Calculated properties

* non-crystalline InGaZnO4 formed by cooling at 3 kelvin per picosecond, O atom (neighbours Ga at 1.88 Å (which has 5 O), Zn at 1.96 Å (4 O), Zn at 2.02 Å (4 O), In at 2.23 Å (6 O)), pristine structure from quench run 1, 1 eV line broadening, absolute energy scale set by the measured peak of ZnO: r2SCAN with half a core hole (remark: not checked against measurements; a learned potential made the glass) oxygen K-edge photoabsorption cross section at peak 1 of 3 1.19 Mb, O K-edge XAS peak cross-section (peak 2 of 3) 1.16 Mb, σ_peak (O K-edge XAS, peak 3 of 3) 0.46 Mb